{"compound": "orthorhombic Zn₂ZrO₄", "space_group": "Imma, orthorhombic", "method": "r2SCAN+D3(BJ)", "E_form [eV/atom]": -2.45}
{"compound": "orthorhombic WNi", "space_group": "Pmma, orthorhombic", "method": "r²SCAN", "E_form [eV/atom]": 0.10}
{"compound": "trigonal HfZn₂", "space_group": "P3̄m1, trigonal", "method": "r²SCAN", "E_form [eV/atom]": -0.15}
{"compound": "trigonal Mg₃Zn₃Se₄Te₂", "space_group": "P3m1, trigonal", "method": "GGA-PBEsol", "E_form [eV/atom]": -0.83}
{"compound": "monoclinic PbZn₂SeTe₂", "space_group": "Cm, monoclinic", "method": "r²SCAN", "E_form [eV/atom]": -0.51}
{"compound": "trigonal InGa₂Al₃Sb₆", "space_group": "P3m1, trigonal", "method": "LDA", "E_form [eV/atom]": -0.15}
{"compound": "ZrTaGa", "space_group": "Imma", "method": "rMS-RPBEl", "E_form [eV/atom]": -0.35}
{"compound": "Mn2CoMoO6", "space_group": "R3", "method": "r2SCAN-L", "remark": "doubtful: it includes the strain energy of another functional's geometry", "E_form [eV/atom]": -1.68}
{"compound": "tetragonal YScInN₃", "space_group": "I4mm, tetragonal", "method": "r²SCAN", "E_form [eV/atom]": -1.34}
{"compound": "Mg3NSb", "space_group": "Pm-3m", "method": "PET-MAD-S 1.6 (machine-learned potential)", "E_form [eV/atom]": -0.77}
{"compound": "tetragonal LaCo₂Ga₂B", "space_group": "P4/mmm, tetragonal", "method": "LDA", "remark": "doubtful: it includes the strain energy of another functional's geometry", "E_form [eV/atom]": -0.49}
{"compound": "orthorhombic PtRh₂Cd", "space_group": "Cmmm, orthorhombic", "method": "MS-PBEl", "remark": "doubtful: it includes the strain energy of another functional's geometry", "E_form [eV/atom]": 0.01}
{"compound": "tetragonal Ca₃W₂N₆", "space_group": "I4/mmm, tetragonal", "method": "SevenNet-l3i5 (machine-learned potential)", "E_form [eV/atom]": -0.95}
{"compound": "tetragonal ordered AlAs₀.₈Sb₀.₂", "space_group": "I4̄m2, tetragonal", "method": "PBEsol+D3(BJ)", "remark": "doubtful: it includes the strain energy of another functional's geometry", "E_form [eV/atom]": -0.30}
{"compound": "Hf2TeSe3", "space_group": "Cm", "method": "RPA@r2SCAN", "E_form [eV/atom]": -1.34}
{"compound": "Sn4GeSe5", "space_group": "I4", "method": "SOGGA11", "remark": "doubtful: it includes the strain energy of another functional's geometry", "E_form [eV/atom]": -0.32}